1T-NbTe2 [P-3m1], Pb substituting for Nb, 11.1% Pb
functional: r2SCAN+rVV10
remark: doubtful: the cells may differ in a second way, such as a distortion that only some of them made, so their differences needn't come from the stated change
density of states within about 0.4 eV of the Fermi level: 0.483 states/eV per atom

GaHf$_2$N [R3m], neutral Ga-on-Hf antisite (site 1 of 2), 28-atom host supercell
functional: vdW-DF3-opt2
density of states within about 0.4 eV of the Fermi level: 0.353 states/eV per atom

Sc$_5$Te$_3$ [P6$_3$/mcm], Zr-on-Sc substitution (5-fold site), sublattice concentration 1/20
functional: SG4
density of states within about 0.4 eV of the Fermi level: 0.908 states/eV per atom

Sc$_3$YMg$_3$ [P6$_3$/m]
functional: DFT-r2SCAN
density of states within about 0.4 eV of the Fermi level: 1.302 states/eV per atom

NiAs-type aluminium arsenide [P6$_3$/mmc], Co-on-Al substitution, sublattice concentration 1/18
functional: DFT-HSE06
density of states within about 0.4 eV of the Fermi level: 0.135 states/eV per atom

Pt$_2$Nb$_2$SeS$_3$Te$_4$, ultrathin sheet
functional: DFT-PBEsol
density of states within about 0.4 eV of the Fermi level: 0.489 states/eV per atom
energy of mixing from NbPtSe2Te2 and NbPtS2Te2 as such sheets: 1.549 meV/atom

Co$_8$Rh [I4/mmm]
functional: DFT-PBEsol
remark: doubtful
density of states within about 0.4 eV of the Fermi level: 1.232 states/eV per atom

GaPt$_2$Ti [Pmmn]
functional: DFT-r2SCAN
density of states within about 0.4 eV of the Fermi level: 0.528 states/eV per atom